Sr4SbNTe [Cmcm] | r2SCAN+rVV10 | V_zz at the Sb nucleus -7.06 ×10²¹ V/m² | EFG asymmetry parameter η at the Sb site 0.12 | magnitude of C_Q(Sb) 92.6 MHz | highest nuclear quadrupole resonance frequency of antimony 27.7 MHz | V_zz at the N nucleus 2.13 ×10²¹ V/m² | EFG asymmetry parameter η at the N site 0.05
ScRhSn [P-62m] | r2SCAN meta-GGA | unscreened Drude plasma frequency ħω_p 3.39 eV | lowest bare plasma energy over all polarisations 2.85 eV | percentage of solar radiation absorbed by an opaque slab 51 % | daylight transmittance of a 10 nm film 20 % | mean imaginary part of the interband dielectric function from 800 to 2500 nm 13
Zr3Ir2CuZnAl2 [Amm2] | r2SCAN meta-GGA | reflectance at 450 nm 54 % | reflectance at 550 nm 56 % | reflectance at 633 nm 58 % | reflectance at 650 nm 58 %
YSc2GaC [P4/mmm] | r2SCAN meta-GGA | interband imaginary permittivity ε″ at 3 eV 12 | interband imaginary permittivity ε″ at 5 eV 6.6
Cu15Nb2V3S20 [P-42m] | r2SCAN meta-GGA | elastic shear modulus 27.9 GPa | modulus of elasticity in tension 69.3 GPa | Poisson's ratio σ 0.24 | density 4.03 g/cm^3 | bulk modulus B 45.2 GPa | universal anisotropy index (5G_V/G_R + K_V/K_R − 6) 0.55
BaMg2F8 [C2/m] | r2SCAN shifted to the HSE06 gap | direct absorption edge (α = 1 μm⁻¹) 4.11 eV | computed offset of the absorption onset above the band gap 0.16 eV | direct absorption edge (α = 10 μm⁻¹) 4.72 eV | α_direct at λ = 589 nm 0.00 per μm | ideal solar cell efficiency for a 0.5 μm thick absorber with direct absorption only 0.0 %
YScSn [P4/nmm], 119Sn Mössbauer spectrum | r2SCAN meta-GGA | chemical isomer shift of tin relative to SnO2 or CaSnO3 1.71 mm/s | quadrupole splitting ΔE_Q of Sn -0.21 mm/s | V_zz at the Sn nucleus 2.49 ×10²¹ V/m² | EFG asymmetry parameter η at the Sn site 0.00
Mg2AuN [R-3m] | HSE06 hybrid DFT | computed energy gap 0.00 eV